Computed values

Within PBEsol+D3, an As_Se center (next to 4 Zn) in HgSeTe2Zn2 (P3m1) (1-in-6 replacement) is found to have a calculated widest gap near the Fermi level of 0.456 eV and a calculated gap between filled and empty levels of 0.000 eV. TiCoGe (Pnma) was studied in DFT (LDA), where its density of states within about 0.4 eV of the Fermi level equals 0.770 states/eV per atom. Cr3Fe5V (Imm2) was studied in MACE-MPA-0 (machine-learned potential), where its transverse speed of sound in a polycrystal equals 3.403 km/s and its elastic Debye temperature equals 494.9 K. Within DFT-r2SCAN, a neutral Pd vacancy (next to 3 Al, 1 In and 9 Pd) in Pd8InAl2 (P-1) (33-atom cell, from the pure elements) is found to have a formation energy of 1.43 eV. The (100) face of Au2S4SnSr (I222) (d_slab = 9.7 Å) was studied in DFT-PBEsol, where its ionization potential equals 5.44 eV. Within optB86b-vdW, a Pd_Pt center in MgCu2-type BaPt2 (1-in-16 replacement) (remark: doubtful: it includes the strain energy of another functional's geometry) is found to have a substitution energy of 0.22 eV. Within MACE-MPA-0 (machine-learned potential), Lu2O8PSb (P-42m) is found to have a formation energy of -2.75 eV per atom. CuF6Ge (P-1) was studied in DFT-r2SCAN, where its largest spin moment on one atom equals 0.819 μB. An As_S center in ordered BeS0.5Te0.5 (I-42d) (1-in-8 replacement) was studied in DFT-PBEsol (remark: doubtful), where its net spin moment of the cell equals 0.256 μB and its largest spin moment on one atom equals 0.061 μB. Within DFT-PBEsol, a neutral Ti vacancy (site 1 of 3) in Hf2Ti3Nb3C4 (P3m1) (48-atom cell) is found to have a density of states within about 0.4 eV of the Fermi level of 0.618 states/eV per atom. Within PET-MAD-S 1.6+D3(BJ) (machine-learned potential), S5TeZr3 (P31m) is found to have a volume of 24.4 Å³ per atom. Within r2SCAN+SOC, a Sc_Ir⁰ center in Al3IrSc4 (Pmmm) (supercell size: 32 atoms, reference: pure elements) is found to have a formation energy of 3.09 eV. Within DFT-HSE06, AlIn2Sb3 (Cmc21) (remark: doubtful: it includes the strain energy of another functional's geometry) is found to have a formation energy of 0.01 eV per atom. Sr2CrNbO6 (C2/m) was studied in DFT-r2SCAN (remark: not the ground state), where its largest spin moment on one atom equals 2.484 μB. Within DFT-HSE06, an In_Al center in AlCo2Si2 (P-3m1) (1-in-9 replacement) is found to have a substitution energy of 2.31 eV. A La_Ta center in hexagonal tantalum disilicide (1-in-18 replacement) was studied in DFT-PBEsol, where its density of states within about 0.4 eV of the Fermi level equals 0.299 states/eV per atom.